## V3ZnO8 (space group Iba2)
derived from Berry phases for the Born charges (r²SCAN+U) results
max. principal BEC of V: 6.01 e

## V2In2O7 (space group Fd-3m)
derived from Berry phases for the Born charges (r²SCAN+U) results
max. principal BEC of V: 7.08 e

## V2ZnO4 (space group I41/a)
derived from Berry phases for the Born charges (r²SCAN+U) results
max. principal BEC of V: 4.80 e

## MgVO2 (space group R-3m)
derived from Berry phases for the Born charges (r²SCAN+U) results
max. principal BEC of V: 1.89 e

## tetragonal VPbO3
derived from Berry phases for the Born charges (r²SCAN+U) results
max. principal BEC of V: 4.20 e

## Tl2V3O8 (space group P4bm)
derived from Berry phases for the Born charges (r²SCAN+U) results
max. principal BEC of V: 4.40 e

## iron tetrapolyvanadate (Fe2V4O13) (space group P21/c)
derived from Berry phases for the Born charges (r²SCAN+U) results
max. principal BEC of V: 5.72 e

## V2LuO6 (space group P-1)
derived from Berry phases for the Born charges (r²SCAN+U) results
max. principal BEC of V: 6.58 e

## Ge2VO6 (space group C2/c)
derived from Berry phases for the Born charges (r²SCAN+U) results
max. principal BEC of V: 5.73 e